Simulation summary

crystal; symmetry; system; method; remark; result; measured
SiC; R-3m; (11-20) surface, 9.3 Å film; GGA-PBE; -; work function Φ 4.82 eV; SiC (phase not stated): work function 4.4 eV
Sn2SSe; Amm2; sheet, 2 layers; LDA; doubtful; conduction band minimum below the vacuum level 3.80 eV; -
TaC; I4/mmm; under -1.6% of biaxial strain in the (001) plane; GGA-PBE; -; "lattice parameter a 3.116 angstrom; unit-cell edge length c 4.498 angstrom"; -
TiCo3N; No. 221; -; LDA; -; "density of states N(E) averaged over approximately E_F ± 0.4 eV 1.179 states/eV per atom; spin polarisation in the vicinity of the Fermi level -8.21 %; maximum local spin moment 0.635 μ_B"; -
ordered AlAs0.75P0.25; No. 215; -; GGA-PBEsol; -; reciprocal of the direction-averaged inverse hole effective mass 0.246 mₑ; -
Au; Fm-3m; (111) surface, 4.7 Å film; GGA-PBEsol; -; surface energy σ 1.00 J m-2; Au (Fm-3m): mean surface energy 1.41 J/m² (near melting point)
ordered Sn0.25Ge0.5Si0.25O2; No. 35; -; LDA; -; "theoretical largest eigenvalue gap in the neighborhood of the Fermi level 1.097 eV; theoretical highest occupied to lowest unoccupied eigenvalue gap 1.097 eV"; -
MoSeTe; No. 12; 2D form, layer count 2; LDA; -; energy of cleavage 0.24 J m-2; -
(110) cubic Cs3AlF6 surface; -; d_slab = 6.5 Å; r²SCAN; -; "mean nearest-neighbour (NN) spacing 2.135 angstrom; vertical distance between the film's topmost and bottommost nuclei 4.911 angstrom; minimum atomic pair distance r_min 1.784 angstrom"; -
(10-10) NiAs-type PtPb surface; -; d_slab = 14.9 Å; GGA-PBEsol; -; density of states N(E) averaged over approximately E_F ± 0.2 eV 0.561 states/eV per atom; -
(010) TaNb2C3 surface; No. 71; d_slab = 6.7 Å; rev-vdW-DF2; doubtful: it includes the strain energy of another functional's geometry; surface energy σ 1.89 J m-2; -
TaNbN2; Imm2; -; SevenNet-l3i5 (machine-learned potential); -; lowest optical phonon frequency at Γ (imaginary shown as negative) 162.4 cm⁻¹; -
CoAuSi2; Pmn21; (100) surface, 3.5 Å film; r²SCAN+rVV10; -; work function Φ 4.90 eV; -
(11-20) ordered W0.5Mo0.5N surface; No. 156; d_slab = 8.8 Å; r²SCAN; -; surface energy σ 1.29 J m-2; -
ordered Sc0.75Al0.25N; No. 221; -; GGA-PBEsol; -; mean atomic volume 10.6 Å^3/atom; -
(100) Zr4CP4 surface; No. 139; d_slab = 9.2 Å; GGA-PBEsol; -; surface energy σ 0.86 J m-2; -
TaMoTe4; No. 187; neutral Ta-on-Mo antisite (Ta_{Mo}), 24-atom supercell, referenced to the pure elements; r²SCAN; doubtful: it includes the strain energy of another functional's geometry; formation energy -0.25 eV; -
(100) FeMoAs2 surface; No. 31; d_slab = 5.0 Å; PET-OMat-S (machine-learned potential); -; surface energy σ 1.06 J m-2; -
TiGaCl6; No. 146; 2D form, 1 ML; rVV10; -; conduction band minimum below the vacuum level 5.37 eV; -
ordered SnS1.5Se0.5; No. 26; 2D form, 1 ML; HSE06@PBE; doubtful; ionization potential 6.72 eV; -
MgZnO2; R3m; (11-20) surface, 6.4 Å film; LDA; -; "mean nearest-neighbour (NN) spacing 1.884 angstrom; vertical distance between the film's topmost and bottommost nuclei 4.807 angstrom; minimum atomic pair distance r_min 1.834 angstrom"; -
(100) CdZn2S2Se surface; No. 44; d_slab = 3.9 Å; HSE06@PBE; -; theoretical energy band gap 3.34 eV; -
InAl2B3N6; No. 8; -; GGA-PBEsol; doubtful: the cell and its end members may not have kept one structure; mixing energy relative to InAl5N6 and InB5N6 in the Cm structure 218.7 meV per atom; -
ordered In0.75Ga0.25Se0.5S0.5; No. 156; substitutional P on the S site (P_{S}) (site 2 of 2), 1/8 substitution; PBE+D3(BJ); doubtful: the moment doesn't fit the electron count, so bands are partly filled on this k-mesh; "total magnetization of the cell 0.555 μ_B; maximum local spin moment 0.070 μ_B"; -
Hg2ZnTe3; No. 5; neutral Zn-on-Te antisite (Zn_{Te}) (4-fold site), -2% biaxial strain in the (100) plane of the ordered structure, 24-atom supercell; HSE06; -; "theoretical largest eigenvalue gap in the neighborhood of the Fermi level 0.684 eV; theoretical highest occupied to lowest unoccupied eigenvalue gap 0.684 eV"; -
matlockite (PbFCl); P4/nmm; -; GGA-PBE; -; "lattice parameter a 4.143 angstrom; unit-cell edge length c 7.369 angstrom"; a = 4.106, c = 7.23 Å (matlockite)
Ga2AlSb3; No. 156; -; SCAN; -; theoretical energy band gap 0.28 eV; -
Ag3AuHg4Te4I4; Pm; -; GGA-PBEsol; -; "ρ 7.399 g/cm^3; mean nearest-neighbour (NN) spacing 2.725 angstrom; lattice parameter a 10.05 angstrom; b-axis lattice constant 4.893 angstrom; unit-cell edge length c 10.68 angstrom; β angle of the conventional unit cell 90.75 deg"; -
Nb4C3N; P-6m2; -; SCAN; doubtful: it includes the strain energy of another functional's geometry; E_form -0.50 eV per atom; -
Bi3SbTe6; Cm; -; r²SCAN+D4; -; theoretical E_g (direct) 0.343 eV; -
LiAl5O8; No. 53; neutral vacancy on the O sublattice (V_{O}) (site 2 of 3), 28-atom supercell, referenced to the pure elements; GGA-PBE; doubtful: it includes the strain energy of another functional's geometry; formation energy 6.54 eV; -
NiAl7; No. 139; -; MACE-MPA-0 (machine-learned potential); -; "modulus of rigidity (Hill average) 26.08 GPa; Young's modulus (Voigt–Reuss–Hill average) 71.90 GPa; elastic constant C11 144.9 GPa; elastic constant C12 74.69 GPa; elastic constant C13 75.93 GPa; elastic constant C33 143.0 GPa"; -